{"formula": "Hf3ZrO8", "sg": "I-42m", "case": "+2% uniaxial strain along [001]", "xc": "GGA-PBEsol", "energy relative to the unstrained structure [meV/atom]": 3.829, "uniaxial stress σ (positive in tension) [GPa]": 5.766}
{"formula": "Ga2TeSe", "sg": "P-3m1", "case": "+3.6% biaxial strain in the (0001) plane, other dimensions held", "xc": "PBEsol+D3(BJ)", "energy relative to the unstrained structure [meV/atom]": 21.18, "half-trace of the in-plane stress tensor (compression negative) [GPa]": 3.285}
{"formula": "orthorhombic GeSi2", "sg": "No. 44", "case": "+0.8% equibiaxial strain in (001)", "xc": "r²SCAN", "energy relative to the unstrained structure [meV/atom]": 1.349, "half-trace of the in-plane stress tensor (compression negative) [GPa]": 1.369}
{"formula": "rhombohedral C3Si2", "sg": "No. 160", "case": "(11-20) biaxial strain, ε∥ = -3%, ε⊥ = 0", "xc": "MACE-MPA-0 (machine-learned potential)", "energy relative to the unstrained structure [meV/atom]": 30.60, "half-trace of the in-plane stress tensor (compression negative) [GPa]": -17.77}
{"formula": "LaAgOS", "sg": "P3m1", "case": "-1.6% biaxial strain in the (0001) plane", "xc": "PET-OMat-S (machine-learned potential)", "energy relative to the unstrained structure [meV/atom]": 6.992, "half-trace of the in-plane stress tensor (compression negative) [GPa]": -3.305}
{"formula": "rhombohedral ordered Sc0.8In0.2N", "sg": "No. 166", "case": "+1.5% equibiaxial strain in (10-10)", "xc": "PET-MAD-S 1.6 (machine-learned potential)", "energy relative to the unstrained structure [meV/atom]": 7.099, "half-trace of the in-plane stress tensor (compression negative) [GPa]": 6.327}
{"formula": "tetragonal ordered Sn0.5Si0.5O2", "sg": "No. 113", "case": "+0.75% equibiaxial strain in (001)", "xc": "rigid-ion Morse (force field)", "energy relative to the unstrained structure [meV/atom]": 1.550, "half-trace of the in-plane stress tensor (compression negative) [GPa]": 3.218}
{"formula": "monoclinic ordered Sn0.25Ge0.75O2", "sg": "No. 12", "case": "(001) biaxial strain, ε∥ = +1%, ε⊥ = 0", "xc": "rigid-ion Morse (force field)", "energy relative to the unstrained structure [meV/atom]": 3.803, "half-trace of the in-plane stress tensor (compression negative) [GPa]": 5.975}
{"formula": "orthorhombic B3N2P", "sg": "No. 44", "case": "+1.6% axial strain in the [100] direction", "xc": "GFN1-xTB (tight binding)", "energy relative to the unstrained structure [meV/atom]": 3.223, "uniaxial stress σ (positive in tension) [GPa]": 8.162}
{"formula": "tetragonal SrTiO3", "sg": "I4/mcm", "case": "-2% biaxial strain in the (001) plane", "xc": "AM05+U", "energy relative to the unstrained structure [meV/atom]": 10.36, "half-trace of the in-plane stress tensor (compression negative) [GPa]": -6.767}
{"formula": "hexagonal LaCeBr6", "sg": "No. 174", "case": "-1.5% axial strain in the [0001] direction", "xc": "MACE-MPA-0 (machine-learned potential)", "energy relative to the unstrained structure [meV/atom]": 0.590, "uniaxial stress σ (positive in tension) [GPa]": -0.395}
{"formula": "WO3", "sg": "Pm-3m", "case": "+2% biaxial strain in the (110) plane, other dimensions held", "xc": "GGA-PBE", "energy relative to the unstrained structure [meV/atom]": 18.12, "half-trace of the in-plane stress tensor (compression negative) [GPa]": 10.03}